First-principles data

gaseous Ti(C5Me5)H3, name: trihydrido(pentamethylcyclopentadienyl)titanium by r2SCAN-D4//ωB97X-D3(BJ) (remark: not checked against measurements) → first vertical ionization energy 8.20 eV, ionization energy (adiabatic, cation rearranged) 7.10 eV, EA_vert 0.45 eV, AEA 0.89 eV, vertical detachment energy of the anion 1.09 eV
reaction Ir(acac)(CO)2* + O* → Ir(CO)2* + CH3C(O)2CHC(CH3)O* on Ir(111) precovered with 7.4 O per nm², 1.61 nm² cell, acac: acetylacetonate by optB88-vdW//rev-vdW-DF2 (remark: the same calculation in rev-vdW-DF2 missed its lab check on clean surfaces' barriers; the barrier may be far too high, as the path may not begin at the reactant's lowest pose; the barrier may be too low, as DFT didn't follow the whole path; DFT didn't follow the whole path) → Ea relative to separately adsorbed reactants 2.72 eV
alpha-quartz SiO2 (P3221), Al on Si's site next to S on O's site, charge 0, spin 1/2, about C1 symmetry, nucleus: O with 1 Si at 1.59 Å and 1 Al at 1.71 Å, 2.85 Å from the atom with the most spin by PBEsol on HSE06 geometries → ¹⁷O isotropic hyperfine coupling constant -11.5 MHz, ¹⁷O dipolar hyperfine coupling T (A∥ = a_iso + 2T) -12.1 MHz, ¹⁷O quadrupole coupling constant -2.89 MHz, Voronoi atomic spin population ρ 0.076 electrons
the aqueous cleavage of the Si-O bond of SiF3-OSiH3 (a cluster model of SiO2) by acid hydrolysis with H3O⁺, 6 further explicit waters, etchant at 1 mol/L, associative path by LC-ωPBE-D3(BJ)/SMD//B3LYP-D4 (remark: this method missed its lab check; in ωB97M-V/SMD it lies below a neighboring minimum, so is no barrier from that side; probably too high, as the hydronium must stay beside the bond) → ΔG(separated reactants → TS2) at 25 °C (H transfer) 23.5 kJ/mol
a-GaZnO (Ga:Zn = 1:5), Zn atom (bonded to 5 O at 2.00 to 2.11 Å), defect-free, quenched sample 3 by HSE06 on r2SCAN geometries (remark: such values missed their lab check; a learned potential made the glass) → ⁶⁷Zn quadrupolar coupling constant C_Q 10.7 MHz
bare bixbyite In2O3(111), Cl atom (bonded to Mo) of intact adsorbed MoO2Cl2, coverage 0.56 per nm² by r2SCAN on r2SCAN+rVV10 geometries (remark: at best metastable, as a reacted form is lower) → ground-state QTAIM charge of Cl -0.48 e
a-GaZnO (Ga:Zn = 1:2), O atom (neighbours Zn at 1.95 Å (which has 4 O), Zn at 1.98 Å (4 O), Zn at 2.01 Å (4 O), Zn at 2.02 Å (3 O); 3.26 Å from the defect) at an O vacancy (charge 0; the missing O was bonded to 4 Zn; nearest metals Zn at 1.5 Å, Zn at 1.6 Å, Zn at 1.9 Å, Zn at 2.2 Å and Zn at 3.1 Å) by r²SCAN (remark: such values missed their lab check; a learned potential made the glass) → ¹⁷O quadrupole coupling C_Q (eQV_zz/h) 3.52 MHz, quadrupole asymmetry parameter η 0.83
zinc-blende cadmium telluride, H_i–Va_Cd complex, charge +1, Cs symmetry, local vibrational mode: the 3rd highest of 3 found about its light atoms, a bend or wag of H across its bond to Te by r²SCAN → H→D isotope shift of the defect's harmonic vibrational frequency -107.6 1/cm, harmonic isotopic frequency ratio ω_H/ωD (D substituted for the H atom of the defect) 1.396
m-hafnium oxide, S_O–S_O complex, charge +1, spin 1/2, on the O site with 3 Hf at a mean 2.08 Å and the O site with 3 Hf at a mean 2.08 Å, about C1 symmetry, nucleus: O with 4 Hf at 2.14 to 2.26 Å, 2.97 Å from the atom with the most spin by PBEsol on HSE06 geometries (remark: this charge is never the stable one) → ¹⁷O isotropic hyperfine coupling constant -8.42 MHz, ¹⁷O dipolar hyperfine coupling T (A∥ = a_iso + 2T) -2.53 MHz, Voronoi atomic spin population ρ 0.020 electrons
MgO (Fm-3m), Hg on Mg's site, charge -1, spin 1/2, about Oh symmetry, nucleus: Mg with 6 O at 2.10 to 2.13 Å, 2.97 Å from the atom with the most spin, mean of 12 alike by HSE06 (remark: the isotropic part lacks core polarization) → ²⁵Mg isotropic hyperfine coupling constant -1.33 MHz, ²⁵Mg axial hyperfine parameter b (A∥ = a + 2b) -0.11 MHz
amorphous oxide with a metal composition of In:Ga:Zn = 1:2:1, In atom (bonded to 6 O; 2.21 Å from the defect) at an O vacancy (charge +2; the missing O was bonded to 1 In, 2 Ga and 1 Zn; nearest metals In at 2.2 Å, Ga at 2.3 Å, Ga at 2.3 Å, Zn at 2.4 Å and Ga at 3.2 Å) by r²SCAN (remark: not checked against measurements; a learned potential made the glass; includes a lasting rearrangement of the glass; without the cell's charged background, about 0.2 eV higher per unit of positive charge; with the core hole its sign may differ) → In 1s BE shift (initial state only) vs. mean In BE of the defect-free film 0.56 eV, initial-state indium 1s core-electron binding energy minus that of the same atom without the defect -0.05 eV
SiH2Cl2* dissociation to SiHCl2* + H* on the Ru/Si termination of CsCl-type RuSi(110), Si-precovered at 14.4 nm⁻², 0.97 nm² cell by harmonic transition-state theory on RPBE//rev-vdW-DF2 (remark: the reactant is unbound in this method, so this means little) → log10 of the forward rate coefficient in s⁻¹ at 200 °C 4.0, log10 of the forward rate coefficient in s⁻¹ at 300 °C 5.4, log10 of the forward rate coefficient in s⁻¹ at 400 °C 6.4
amorphous oxide with a metal composition of In:Ga:Zn = 2:3:1, O atom (of a hydroxyl; neighbours In at 2.18 Å (which has 6 O), In at 2.35 Å (6 O), In at 2.36 Å (6 O); H at 0.974 Å; 0.97 Å from the defect) at interstitial H (charge +1; as a hydroxyl; nearest metals In at 2.7 Å, In at 2.8 Å, In at 2.9 Å, In at 2.9 Å and In at 3.0 Å) by r2SCAN with half a core hole (remark: such values missed their lab check; a learned potential made the glass) → E_onset(with defect) − E_onset(without defect) for the same atom's O K-edge absorption 2.45 eV, E_centroid(with defect) − E_centroid(without defect) for the same atom's O K-edge absorption 1.56 eV
monoclinic ZrO2 (P21/c), Ca on Zr's site next to a vacancy of O, charge -1, spin 1/2, on the O site with 3 Zr at a mean 2.09 Å, about C1 symmetry by DD-PBE0 on HSE06 geometries → total calcium spin population 0.11 electrons, total oxygen spin population 0.28 electrons, total zirconium spin population 0.61 electrons
Al2O3-covered, arsenic-terminated GaAs(001), As dangling bond (backed by two Ga and one Al) (charge -1; 0.7 Å into the GaAs from the interface; nearest its centre are As at 0.0 Å, Ga at 2.4 Å and Ga at 2.4 Å) in a stack by PBEsol on HSE06 geometries (remark: atoms' shifts narrowly missed their lab check; one small model of the interface) → defect-induced O 1s BE shift in the initial-state approximation (one atom, 3.6 Å from the defect center) -0.26 eV, defect-induced Al 2p BE shift in the initial-state approximation (one atom, 3.7 Å from the defect center) -0.16 eV, defect-induced chemical shift of the oxygen 1s binding energy (initial state, one atom, lower-valued of 2 environments at 3.8 Å from the defect centre) -0.36 eV, defect-induced initial-state O 1s binding-energy shift for one atom 3.8 Å from the defect center (higher-valued of 2 site types at that distance) -0.27 eV, defect-induced chemical shift of the arsenic 3d binding energy (initial state, one atom, lower-valued of 2 environments at 4.0 Å from the defect centre) -0.26 eV, defect-induced initial-state As 3d binding-energy shift for one atom 4.0 Å from the defect center (higher-valued of 2 site types at that distance) -0.16 eV
an extra C atom in amorphous Ta50C25N25, in one cell, at the most stable site, with nearby atoms Ta 2.21, Ta 2.22, Ta 2.30, Ta 2.30, Ta 2.31, Ta 2.35 Å away, without zero-point energy by RPBE on rescaled r2SCAN geometries (remark: not checked against measurements; a learned potential made the glass) → E_sol per atom at the most stable site, diamond reference -0.37 eV
Na-In codoped zincblende ZnO with 8.33% and 8.33% of the cations replaced, respectively, stress-free, one quasi-random Zn40Na4In4O48 cell by r2SCAN+rVV10 → O effective coordination number 3.9, average bond length of O 1.984 Å
the reaction Ru(chd)(CO)3* → Ru(chd)(CO)2* + CO* on Ru(10-15) precovered with 5.9 NH per nm², 1.69 nm² cell, chd: 1,3-cyclohexadiene by rev-vdW-DF2 (remark: this method missed its lab check on clean surfaces' barriers; the layer rearranges into a higher form than its reference, and a lower one may exist; the search may have missed a lower arrangement of the layer) → transition-state energy referenced to the vapor-phase reactant -2.53 eV
C_O-H complex near the amorphous Al2O3/bixbyite In2O3(001) interface, 0.4 Å into the amorphous Al2O3 from interface 1 by HSE06 (remark: one site in one model; the passivant doesn't stay bonded at the defect; its depth differs with its charge) → integrated spin density in charge state +6 1 μB, Hirshfeld spin population of the most spin-polarized atom, C, charge state +6 0.29 μB
Ti2AlN (P63/mmc), Ga migration by the vacancy mechanism, on Al's site, paired with a vacancy of Al by optB86b-vdW on r2SCAN geometries (remark: the same calculation in r2SCAN missed its lab check) → Ea for diffusion at constant cv 0.66 eV
freestanding (001)-oriented monoclinic HfO2 (P21/c) thin film with a thickness of 6 cation layers, 2×1 cell, bare, doped with 1 Ta for Hf and 1 N for O per 53 Å² cell, dopants in the second cation layer by r2SCAN on r2SCAN+rVV10 geometries (remark: not checked against measurements) → solution energy, taking up monoclinic TaON and giving off monoclinic HfO2 0.415 eV per Ta, change in the vacuum level difference across the slab relative to the undoped slab (surface closer to the dopants minus surface farther away) -0.22 eV
the reaction SiI3N(C(CH3)(NCH3))(CH3)* → Me-amd* + SiI3* on Ni/Si-terminated NiSi(010) (axes b < a < c), Me-amd: N,N'-dimethylacetamidinate by r2SCAN+rVV10//rev-vdW-DF2 (remark: not checked against measurements; a lower, chelated state may have been missed; an adsorbate has partly split) → energy change of the surface reaction, each species adsorbed on its own -1.81 eV
F on O's site in amorphous In-Ga-Zn oxide (In:Ga:Zn = 3:2:1), at an O site originally bonded to Ga at 1.85 Å, Ga at 1.97 Å, In at 2.25 Å, In at 2.63 Å by r²SCAN (remark: a learned potential made the glass; not checked against measurements; one site in one model) → Fermi level, counted upwards from the conduction band minimum, at which the ion takes two electrons and parts into a neutral O vacancy and a distant ion (charge +1) 0.74 eV
wurtzite aluminum nitride (P63mc), Pt_Al, charge -2, spin 1/2, about C1 symmetry, nucleus: Al with 4 N at 1.80 to 1.91 Å, 3.0 Å from the atom with the most spin by PBEsol on HSE06 geometries → ²⁷Al nuclear quadrupole coupling constant (NQCC) -6.59 MHz, Voronoi atomic spin population ρ 0.013 electrons